crystal & symmetry & case & functional & remark & result \\
\hline
Ge0.875Sn0.125/GaP0.625Sb0.375 on Ge(110) & - & - & HSE06 with spin–orbit coupling & the hole barrier from the first layer into the second missed its lab check & calculated band gap of GaP$_{0.625}$Sb$_{0.375}$ 1.361 eV \\
hexagonal CeAuPb & P6$_3$/mmc & - & r2SCAN & - & number of electrons in occupied 5d states per Ce atom 2.0; occupied Ce 5d band center relative to the Fermi level -2.38 eV; number of electrons in occupied 4f states per Ce atom 1.2; occupied Ce 4f band center relative to the Fermi level -0.68 eV; number of electrons in occupied 5d states per Au atom 9.6; occupied Au 5d band center relative to the Fermi level -4.84 eV \\
orthorhombic HfRhAu$_2$ & Cmcm & 197Au Mössbauer spectrum & r2SCAN & - & gold quadrupole splitting Δ 1.56 mm/s; electric field gradient V$_{zz}$ at Au 14.7 ×10²¹ V/m²; gold electric field gradient (EFG) asymmetry parameter 0.15 \\
tetragonal Fr$_2$AuO$_2$ & I4/mmm & 197Au Mössbauer spectrum & r²SCAN+rVV10 & - & gold quadrupole splitting Δ -6.85 mm/s; electric field gradient V$_{zz}$ at Au -61.9 ×10²¹ V/m²; gold electric field gradient (EFG) asymmetry parameter 0.51 \\
rhombohedral perovskite lanthanum aluminium oxide & - & (Va$_\text{Al}$ + F$_\text{O}$) complex & HSE06 & the host may rearrange around F_O–v_Al(+1); a level of F_O–v_Al may be missing & (2−/+) defect level above the top of the valence band 1.05 eV; (2−/+) defect level below the bottom of the conduction band 4.42 eV \\
tetragonal Ti$_2$Mn$_2$RuIrSi$_2$ & P$\bar{4}$m2 & - & r2SCAN & - & electric field gradient V$_{zz}$ at Ir -0.28 ×10²¹ V/m² \\
rhombohedral RuPt$_2$Au & R$\bar{3}$m & 197Au Mössbauer spectrum & r2SCAN & - & gold quadrupole splitting Δ 0.52 mm/s; electric field gradient V$_{zz}$ at Au 4.87 ×10²¹ V/m²; gold electric field gradient (EFG) asymmetry parameter 0.00 \\
amorphous O-In (40 at.% In, balance O) & - & Cl$_\text{i}$, mean across sites & HSE06 & this method missed its lab check; a learned potential made the glass; only 1 of 5 sites gave a value & ε$_{vert}$(0→+1) − E$_{VBM}$ -0.14 eV; E$_{CBM}$ − ε$_{vert}$(0→+1) 2.23 eV \\
amorphous Al0.9Ti0.1O0.94N0.4 on GaSb & - & - & r2SCAN & a learned potential made the glass; this method failed its lab check & insulator mass density ρ 3.165 g cm⁻³; electronic dielectric constant of the gate insulator 3.549 \\
monoclinic Ca$_2$AlF$_8$ & C2/m & - & r²SCAN shifted to the HSE06 gap & - & direct optical absorption coefficient α at λ = 589 nm 25 per μm \\
orthorhombic CoNi$_3$As$_2$ & Ibam & - & r²SCAN with spin–orbit coupling & - & magnetocrystalline anisotropy energy per unit volume 0.071 MJ/m³; magnetic anisotropy energy (MAE) 0.033 meV per magnetic atom \\
Ag2RhV2Se6 & P-1 & - & r2SCAN & - & opposite-spin valence band edge below the VBM 0.16 eV; fully spin-polarised energy range at the bottom of the conduction band 0.53 eV \\
Pb/InAlAs$_2$ (001) contact & - & - & r2SCAN & - & interfacial energy σ 0.51 J m-2 \\
rhombohedral Ba$_2$CaC$_6$O$_6$N$_6$ & R$\bar{3}$ & holes & HSE06 with spin–orbit coupling & The holes are so heavy that they may hop rather than move in bands, which the calculation assumes & largest ratio of power factor to scattering time at 300 K 11 ×10¹⁰ W/(m K² s); largest ratio of power factor to scattering time at 600 K 12 ×10¹⁰ W/(m K² s); largest ratio of power factor to scattering time at 900 K 11 ×10¹⁰ W/(m K² s) \\
monolayer HfS$_2$ stacked on monolayer BiTeI & - & - & r²SCAN+rVV10 with HSE06 band edges & this method failed a lab check: barrier for holes & ΔE$_v$ (BiTeI relative to HfS$_2$) 0.577 eV \\
trigonal MgZn$_4$O$_5$ & P3m1 & holes & r²SCAN with spin–orbit coupling & - & largest ratio of power factor to scattering time at 300 K 4.8 ×10¹⁰ W/(m K² s); largest ratio of power factor to scattering time at 600 K 17 ×10¹⁰ W/(m K² s); largest ratio of power factor to scattering time at 900 K 32 ×10¹⁰ W/(m K² s) \\
monoclinic Fe$_2$Pd$_2$Pt$_5$ & C2/m & - & r²SCAN with spin–orbit coupling & - & local orbital moment on Fe with [1 0 −0.23] as the spin quantisation axis 0.068 μB; local orbital moment on Pd with [1 0 −0.23] as the spin quantisation axis 0.012 μB; Fe orbital magnetic moment (spin quantization axis along [304]) 0.047 μB; Pd orbital magnetic moment (spin quantization axis along [304]) 0.002 μB \\
monoclinic CrNi$_3$Rh$_2$ & C2/m & - & r2SCAN & - & Ni–Ni nearest-neighbor distance 2.50 Å; NN Cr–Ni separation 2.52 Å; NN Ni–Rh separation 2.53 Å \\
tetragonal V$_4$Mn$_5$Ru & P4/mmm & - & r²SCAN with spin–orbit coupling & - & μ$_{orb}$ of Ru (spins ∥ c) 0.096 μB; m$_{orb}$(Ru) for M ∥ a 0.045 μB \\
monoclinic La$_6$RhIr$_2$ & C2/c & 193Ir Mössbauer spectrum & r2SCAN & - & iridium quadrupole splitting Δ -0.91 mm/s; electric field gradient V$_{zz}$ at Ir -5.83 ×10²¹ V/m²; iridium electric field gradient (EFG) asymmetry parameter 0.29 \\
monoclinic Tl$_2$PaSnSe$_4$ & P2/m & - & r²SCAN+rVV10 & - & formation energy -0.91 eV/atom \\
NaTeCl6 & C2/m & - & r²SCAN+rVV10 shifted to the HSE06 gap & - & index of refraction along b at a wavelength of 589 nm 1.84; refractive index at 589 nm for light polarized nearly perpendicular to the ab plane 1.87; 589 nm refractive index along an indicatrix axis inclined at 8° to a 2.13 \\
YMn2GeN & Cmcm, orthorhombic & - & r²SCAN with spin–orbit coupling & - & magnetocrystalline anisotropy energy per unit volume 0.37 MJ/m³; magnetic anisotropy energy (MAE) 0.087 meV per magnetic atom \\
cubic Ba$_2$ZrTcO$_6$ & Fm$\bar{3}$m & - & r²SCAN with spin–orbit coupling & - & magnetocrystalline anisotropy energy per unit volume 0.11 MJ/m³; magnetic anisotropy energy (MAE) 0.099 meV per magnetic atom \\